Crystal & Space group & Case & Theory & Remark & Result \\
\hline
In$_{2}$O$_{3}$:Y (Ia-3, [Y] = 4.8×10²⁰ cm⁻³, 1.56% of In sites) & - & ordered neutral dopants, site CN = 6 (O neighbors), undoped-host lattice (r2SCAN), site sym. 2, w/o SOC & LAK on r²SCAN geometries & not checked against measurements; another form is close in energy, and other methods may prefer it & impurity potential seen by electrons 0.99 eV from E$_{C}$ at a crystal momentum transfer of 0.54 Å⁻¹ (rms matrix element × V$_{cell}$) 55 eV Å³ \\
S_C defect near the polar-face SiO$_{2}$/4H-SiC interface & - & within the 4H-SiC layer, 1.2 Å from its Si-polar (0001) face adjoining SiO$_{2}$ at interface 1, site bonded to 4 Si & HSE06 & one site in one model & total spin magnetic moment (q = +1) 1 μB; nearest-neighbor distance of the S atom, to Si, charge state +1 2.168 Å; q$_{IAO}$(S), charge state +1 -0.17 e; Hirshfeld spin on the main spin-bearing atom, Si, q = +1 0.34 μB \\
(101) face of alpha-cristobalite SiO$_{2}$ carrying 4.9 hydroxyls per square nanometre as single silanols & - & C atom (in C9H22N3, which has no bond to the surface; bonded to H, N and 2 C; one of 2 alike) of reacted N,N'-diisopropyl-N'',N''-dimethylguanidine (turned into C9H22N3 (with H from the slab, with no bond to the surface)), surface coverage 0.61 nm⁻² & r²SCAN ΔSCF on r²SCAN+rVV10 geometries & not checked against measurements; other products may be lower & core-level C 1s binding-energy shift (relative to C bonded to H, N and 2 C in gaseous Hguan, a mean over 2 such atoms) 1.00 eV; initial-state part of the C 1s shift (relative to C bonded to H, N and 2 C in gaseous Hguan, a mean over 2 such atoms) 1.51 eV; final-state (screening) part of the C 1s shift (relative to C bonded to H, N and 2 C in gaseous Hguan, a mean over 2 such atoms) -0.51 eV \\
aniline adsorbed on bare rutile GeO2(110) & - & coverage 0.93 per nm², intact & RPBE-D3//r²SCAN+rVV10 & depends on the slab's thickness & adsorption energy E$_{ads}$ (negative = exothermic) -1.80 eV \\
clean (0001) surface of Co & - & reaction SiCl4 → SiCl3* + Cl* (dissociative adsorption), surface supercell of 0.84 nm² & r²SCAN+rVV10 & this method missed its lab check on barriers; other bonds change too & reverse barrier 2.16 eV \\
H-decorated O vacancy near the interface of amorphous Al$_{2}$O$_{3}$ on amorphous InGaZnO$_{4}$ & - & within non-crystalline Al$_{2}$O$_{3}$, 2.0 Å from interface no. 1 & HSE06 & one site in one model; the defect moves or rebonds away from this site; a lower structure may be missing; the passivant doesn't stay bonded at the defect; its depth differs with its charge; not checked against measurements & E$_{b}$(H) at constant q = +2 (vs. free H atom, E$_{b}$ > 0 means bound) 0.84 eV \\
initially bare Ru(10-10), then modified (added O: 13.1 per nm²) & - & recoil ejection of O from the surface, kick along the outward normal to the O atom, which has 2 O-Ru bonds to the surface and is outermost, 0.92 nm² cell at 0 K, one trajectory after a recoil of 5.101 eV & r²SCAN molecular dynamics & - & force on O at 7.35 fs (positive back toward the surface) 5.24 eV/Å; force on O at 17.44 fs (positive back toward the surface) 2.55 eV/Å; force on O at 32.83 fs (positive back toward the surface) 0.86 eV/Å; force on O at 53.83 fs (positive back toward the surface) 0.25 eV/Å \\
hydroxylated α-Al$_{2}$O$_{3}$(0001) with 15.3 bridging OH/nm² & - & reaction O-H* + MoOCl4 → O-MoOCl3* + HCl (first ligand exchange), surface supercell of 1.37 nm² & r²SCAN+rVV10 & this method missed its lab check on barriers; a lower path may exist; the path ends above the lowest product, and the step's own rise may be far lower & overall activation energy, largest rise from any state to a later one, with desorption included 0.92 eV \\
initially bare rutile TiO2(110), after replacing 0.9 O per nm² by S & - & 1.15 nm² cell & r²SCAN+rVV10 & sensitive to the slab's thickness & E$_{HOMO}$ of the slab's top half (vs. vacuum level) -6.96 eV; LUMO level of the upper half of the slab relative to vacuum -5.44 eV \\
H interstitial at the coincidence interface between tetragonal MoSi$_{2}$(110) and N-terminated TaN(0001) (WC structure) & - & one solute per 0.71 nm² of interface, lattice-matched at 4:9 surface cells with a 0.1° twist, mismatch strain of 2.8% and 2.5% taken up by TaN & PBEsol & the same calculation in r2SCAN missed its lab check; an idealized interface, with no sites tried inside the TaN; the fracture surfaces are metastable & ΔW$_{sep}$ per solute atom (Rice-Wang), solute on the MoSi$_{2}$ fracture surface, negative for embrittlement -0.47 eV \\
HfZrO4 & Pc & Ga on Hf's site next to a vacancy of O, polar orthorhombic phase, Hf and Zr in alternate (001) planes, charge +2, spin 1/2, on the O site with 2 Hf and 1 Zr at a mean 2.11 Å, about C1 symmetry, nucleus: O with 1 Hf at 2.07 Å, 2 Zr at 2.07 to 2.19 Å and 1 Ga at 2.37 Å, 2.71 Å from the atom with the most spin & HSE06 & - & ¹⁷O principal hyperfine coupling constant (smallest in magnitude) -2.51 MHz; ¹⁷O HFC principal value A$_{ii}$ (second largest in magnitude) -2.59 MHz; oxygen-17 hyperfine interaction tensor eigenvalue farthest from zero -20.6 MHz; A$_{iso}$^core(¹⁷O) 4.75 MHz \\
vitreous As$_{2}$Se$_{3}$ & - & one He atom, at one supercell's bottleneck, with a closest He–Se contact of 2.62 Å and its centre 2.15 Å from the nearest atom of the empty host & r²SCAN+rVV10 & not checked against measurements; a learned potential made the glass; the top is approximate, as no saddle converged & overall permeation barrier along the optimal minimum-energy path (MEP) through the glass, referenced to the isolated gas species 0.48 eV; bottleneck energy of the easiest diffusion path through the glass, relative to the most stable site 0.44 eV; ΔZPE (permeation barrier) 0.04 eV \\